Simulation summary

Calculations on trigonal Ni13ZnGe8 in P3121 with DFT-r2SCAN yield a volumetric mass density of 8.84 g/cm³, a ΔE vs. competing phases of 11 meV/atom, a cohesive energy (E_coh) of 4.48 eV atom⁻¹ and a D(EF) of 0.46 per eV per atom.
With DFT-r2SCAN, we obtain for cubic Ba3Ta4O12(411) surface in Im-3m a surface energy of 1.23 J m-2.